Simulation summary

According to RPBE//rev-vdW-DF2, the bond-breaking step O<sub>3</sub>* → O<sub>2</sub>* + O* on oxygen-precovered ruthenium (0001), 5.9 O nm⁻² (periodic surface cell of 1.02 square nanometres) (remark: no saddle, as the path falls straight to the products; a reactant or product has no intact minimum) has a height of the proposed path's energy maximum above the individually adsorbed products of 2.30 eV and an E<sub>max</sub>(proposed path) − E(gas-phase reactant) of -2.12 eV.
According to r2SCAN+rVV10//rev-vdW-DF2, the reaction Si2H6* → SiH3SiH2* + H* on Mo(110) precovered with 2.7 N(CH3)2 per nm² (1.12 nm² cell) (remark: the same calculation in rev-vdW-DF2 missed its lab check on clean surfaces' barriers; the layer rearranges into a higher form than its reference, and a lower one may exist; an adsorbate has partly split; an adsorbed state may be short-lived; no saddle was found on the path; a reactant or product has no intact minimum; further bonds break past the saddle) has a height of the proposed path's energy maximum above the individually adsorbed products of 4.15 eV.
According to RPBE//rev-vdW-DF2, the reaction H2* → 2 H* on Ir(111) precovered with 3.1 acac per nm² (1.61 nm² cell, acac: acetylacetonate) (remark: the layer rearranges into a lower form than its reference; the layer has a lower arrangement that the search missed; the search may have missed a lower arrangement of the layer; no saddle, as the path falls straight to the products) has a height of the proposed path's energy maximum above the individually adsorbed products of 0.47 eV.
According to r2SCAN+rVV10//rev-vdW-DF2, bond cleavage in O<sub>3</sub>* to yield O<sub>2</sub>* and O* on Rh(111) with an acetylacetonate adlayer of 1.9 ligands nm⁻² (1.57 nm² cell, acac: acetylacetonate) (remark: the same calculation in rev-vdW-DF2 missed its lab check on clean surfaces' barriers; the layer rearranges into a higher form than its reference, and a lower one may exist; no saddle, as the path falls straight to the products; the slab's lower magnetic state isn't used; a reactant or product has no intact minimum) has a height of the proposed path's energy maximum above the individually adsorbed products of 2.56 eV and an E<sub>max</sub>(proposed path) − E(gas-phase reactant) of -3.32 eV.
At the RPBE//rev-vdW-DF2 level, SiH<sub>4</sub>* → SiH<sub>3</sub>* + H* on Si-terminated C54-TiSi<sub>2</sub>(111) with preadsorbed N(CH<sub>3</sub>)<sub>2</sub> at 3.7 nm⁻² (periodic surface cell of 1.36 square nanometres) (remark: the barrier may be far too high, as the top wasn't joined to the reactant; no saddle, as the path falls straight to the products) shows a height of the proposed path's energy maximum above the individually adsorbed products of 0.88 eV and an E<sub>max</sub>(proposed path) − E(gas-phase reactant) of 1.28 eV.
According to RPBE//rev-vdW-DF2, the reaction Al(CH3)3* → Al(CH3)2* + CH3* on Al/Ni-terminated NiAl(110) precovered with 8.5 CO per nm² (periodic surface cell of 0.94 square nanometres) (remark: the barrier may be far too high, as the top wasn't joined to the reactant; no saddle, as the path falls straight to the products) has a height of the proposed path's energy maximum above the individually adsorbed products of 0.41 eV.